[r2SCAN+rVV10] Pca2₁ HfO2 with an uncompensated oxygen-vacancy concentration of 3.12% of the O sublattice, monodomain (001) film under -2% biaxial epitaxial strain, Hf32O62 cell, long axis along 1, polarization (relative to fluorite) along 3 (remark: not checked against measurements): piezoelectric charge constant d33,f of a clamped film, perpendicular to the film plane = -2.71 pm/V
[DFT (r2SCAN)] wurtzite AlN with Sc on 25% of the cation sites, (0001) film at +1% biaxial strain, one quasi-random Al36Sc12N48 cell, single domain (remark: not checked against measurements): piezoelectric charge constant d33,f of a clamped film, perpendicular to the film plane = 10.96 pm/V
[DFT (LDA)] polar o-ZrO2 with 6.25% of the cations replaced by Sr and 3.12% of the O sites left vacant as compensation, one Zr30Sr2O62 quasi-random supercell as a single-domain (001) film, equibiaxial strain of 0%, Voigt axes set with 1 on the long axis and 3 on the polarization vector counted from the fluorite structure (remark: not checked against measurements): piezoelectric charge constant d33,f of a clamped film, perpendicular to the film plane = -5.06 pm/V
[DFT (r2SCAN)] wurtzite AlN with Zn on 8.33% of the cation sites and Si on 8.33% of the cation sites, (0001) film at +3% biaxial strain, one quasi-random Al40Zn4Si4N48 cell, single domain (remark: the same calculation in r2SCAN+rVV10 missed its lab check): piezoelectric charge constant d33,f of a clamped film, perpendicular to the film plane = 6.64 pm/V